Calculated properties

LiCdInSe3 in Cm by rSCAN -> effective mass of electrons 0.17 mₑ